DFT results

Crystal & Space group & System & Functional & Remark & Result \\
\hline
AlB3Sb4 & P-43m & +2.25% shear strain between [001] and [110] & DFT (PBEsol) & doubtful: it includes the strain energy of another functional's geometry & ΔE vs. the undeformed cell 1.891 meV atom⁻¹ \\
In3GaP2As2 & Cm & -1.6% biaxial strain in the (010) plane & WC & - & ΔE vs. the undeformed cell 5.115 meV atom⁻¹; mean in-plane stress σ_∥ (positive = tensile) -2.043 GPa \\
rhombohedral Ga5In2P7 & R3m & under uniaxial strain of +4.5% in the [1-100] direction & PET-OMAD-S+D3(BJ) (machine-learned potential) & - & ΔE vs. the undeformed cell 13.85 meV atom⁻¹; uniaxial tensile stress (negative in compression) 4.734 GPa \\
trigonal Ge7Si & P3m1 & (0001) biaxial strain, ε_∥ = +3%, ε_⊥ = 0 & DFT (PBEsol) & - & ΔE vs. the undeformed cell 20.93 meV atom⁻¹; mean in-plane stress σ_∥ (positive = tensile) 4.627 GPa \\